Computed values

tetragonal (P42/nmc) HfO2:Ba with Ba at a cation-site fraction of 3.12% and compensating V_O at an O-site fraction of 1.56%, lattice-matched to the polar phase's (001) plane under +2% biaxial strain, own minimum-energy orientation, cation disorder from a single Hf31BaO63 SQS
functional: LDA
remark: the same calculation in r2SCAN+rVV10 missed its lab check; the tetragonal cell is distorted, and is tetragonal only on average
ΔE vs. polar Pca21 film: 74.6 meV per formula unit

monoclinic ZrO2, space group P21/c, doped with magnesium (3.12% of cation sites) and containing 1.56% compensating oxygen vacancies, lattice-matched to the polar phase's (001) plane under -2% biaxial strain, own minimum-energy orientation, cation disorder from a single Zr31MgO63 SQS
functional: HSE06 on r2SCAN+rVV10 geometries
remark: not checked against measurements
ΔE vs. polar Pca21 film: -47.0 meV per formula unit

titanium-doped tetragonal-phase HfO2 (P42/nmc), doping level 6.25% of cation sites, lattice-matched to the polar phase's (111) plane under +2% biaxial strain, own minimum-energy orientation, cation disorder from a single Hf30Ti2O64 SQS
functional: r2SCAN
remark: the same calculation in r2SCAN+rVV10 missed its lab check; the tetragonal cell is distorted, and is tetragonal only on average
ΔE vs. polar Pca21 film: 34.8 meV per formula unit

Y-doped polar orthorhombic Hf0.5Zr0.5O2 (Pca2₁) with Y on 6.25% of cation sites and charge-compensating vacancies on 1.56% of O sites, lattice-matched to the polar phase's (001) plane under -1% biaxial strain, own minimum-energy orientation, cation disorder from a single Hf15Zr15Y2O63 SQS
functional: LDA
remark: not checked against measurements
ΔE vs. polar Pca21 film: 0.0 meV per formula unit